[WC] potassium indium bismuth chloride (K2InBiCl6) (R3, no. 146), neutral point defect K_i, supercell size: 30 atoms: total spin moment ms of the cell = 1 Bohr magnetons, largest single-site spin moment (m_max) = 0.603 Bohr magnetons
[SevenNet-0 (machine-learned potential)] AlFeMnMoV(11-20) surface (R3m, no. 160), 4.1 Å thick layer: surface formation energy = 2.54 J/m^2
[N12] Bi2Sc2Sb2Te9 (Cm, no. 8), sheet, 1-layer: computed band gap Eg = 0.90 eV
[PET-OMat-S (machine-learned potential)] rock-salt BiPu(1 1 0) surface, 11.1 Å thick layer (remark: not the ground state): surface formation energy = 0.77 J/m^2
[MACE-MPA-0+D3(BJ) (machine-learned potential)] ordered Cu2Zn0.5Cd0.5GeSSe3 (Cm, no. 8): vt (polycrystal) = 1.977 km s⁻¹, ΘD (elastic) = 238.6 K
[mBEEF] magnesium aluminum oxide (MgAl2O4) (Cmcm, no. 63), point defect As_Mg, on 1 of 6 sublattice sites: total spin moment ms of the cell = 0.998 Bohr magnetons, largest single-site spin moment (m_max) = 0.479 Bohr magnetons
[PBEsol] iron manganese sulfide (FeMn2S4) (Cm, no. 8): length of lattice vector a = 11.64 angstrom, unit-cell parameter b = 6.793 angstrom, unit-cell parameter c = 6.740 angstrom
[HSE06] Ti8Al3 (C2/m): D(E) averaged from about 0.4 eV below to about 0.4 eV above EF = 0.653 states/eV per atom
[HISS] CuGePS(11-20) surface (R3m, no. 160), 7.5 Å thick layer: computed min. direct gap = 1.845 eV
[rVV10] ordered Hf0.8Zr0.2SSe (Cm, no. 8) (remark: without LO-TO splitting): maximum zone-center phonon frequency (no LO-TO splitting) = 299 cm⁻¹
[r2SCAN+SOC] Rh2O3(II), (1 0 0) surface, 10.8 Å thick layer: computed min. direct gap = 0.821 eV [expt.: bulk Rh2O3 (III, Pbca): band gap 1.2 eV]
[BEEF-vdW] Y2TeSe (R3m), neutral Y vacancy (site 2 of 2), 28-atom cell: D(E) averaged from about 0.4 eV below to about 0.4 eV above EF = 0.365 states/eV per atom
[rMGGAC] AcHO2(1 0 0) surface (P21, no. 4), 4.2 Å thick layer: computed min. direct gap = 3.878 eV
[PET-OMAD-S (machine-learned potential)] WPt3CuAg intermetallic (I4/mmm, no. 139): polycrystalline shear modulus in the Voigt-Reuss-Hill approximation = 78.99 GPa, isotropic Young's modulus in the Voigt–Reuss–Hill (VRH) scheme = 210.4 GPa, frequency of the highest optical mode at Γ in the computed cell = 205.9 cm⁻¹, mixing energy relative to WPt3Cu2 and WPt3Ag2 in the P4/mmm structure = 27.15 meV/atom, VRH Poisson's ratio = 0.332, longitudinal wave speed cL in a polycrystal = 4.216 km s⁻¹
[PBEsol] Mg4Pt2Ag (R-3m), (10-11) surface, 11.5 Å film: surface formation energy = 1.31 J/m^2
[r²SCAN] Sr3MgAg8 intermetallic (Cm, no. 8), neutral point defect Va_Ag (site 2 of 4), supercell size: 36 atoms: avg. 1NN radial relaxation around the defect (+ outward, − inward) = 0.041 angstrom, maximum host-atom displacement Δr_max = 0.099 angstrom
[optB86b-vdW] Mo3Al2C (P4132) (remark: doubtful: it includes the strain energy of another functional's geometry): formation energy from the elements = -0.20 eV per atom
[rVV10] ZrSe2Br2 (P-1, no. 2), sheet, 1-layer: computed band gap Eg = 1.45 eV
[HSE06] KThCuS3 (Cmcm), neutral S vacancy (6-fold site), 36-atom cell, from the pure elements (remark: doubtful: it includes the strain energy of another functional's geometry): defect formation energy = 4.52 eV
[r2SCAN+rVV10] Cs4Cl3Br (Pm-3m), neutral Br-on-Cl antisite, 32-atom cell: computed width of the largest electronic gap close to EF = 5.124 eV, computed E_gap (HOMO-LUMO) = 5.124 eV
[SevenNet-l3i5 (machine-learned potential)] CdSiN2 (I-42d, no. 122), point defect B_Si, on 1 of 8 sublattice sites: ΔE_sub = 2.53 eV
[r2SCAN+D3(BJ)] Sc2CF2 (P-3m1, no. 164), sheet, number of layers: 4: electron affinity = 3.73 eV
[LDA] NbRhNi intermetallic (Amm2, no. 38), (1 0 0) surface, 5.8 Å thick layer: D(E) averaged from about 0.2 eV below to about 0.2 eV above EF = 0.733 states/eV per atom
[r²SCAN] manganese iron silicide (MnFeSi2) (P4/mmm, no. 123), neutral point defect Fe_Mn, supercell size: 32 atoms: avg. 1NN radial relaxation around the defect (+ outward, − inward) = 0.004 angstrom, maximum host-atom displacement Δr_max = 0.015 angstrom